DFT results

We ran TASK on an As dangling-bond defect (backbonds to one As, one Ga and one In) with the dangling-bond As exchanged for O, near the interface of Al2O3 on As-terminated In0.5Ga0.5As(001) (site in In0.5Ga0.5As, distance to interface 2 = 1.3 Å, lower (001) face with As termination, next to Al2O3) (remark: one site in one model; the defect moves or rebonds away from this site; the same calculation in HSE06 missed its lab check) and found that its -1/-2 trap level above the In0.5Ga0.5As valence band edge is 0.42 eV.